Benchmark for CaIn (Pm-3m)

Lattice constant a
- expt.: 3.856 Å (CsCl type)
- calculated, r²SCAN: 3.842 Å
- calculated, GGA-PBEsol: 3.797 Å
- calculated, GGA-PBE: 3.862 Å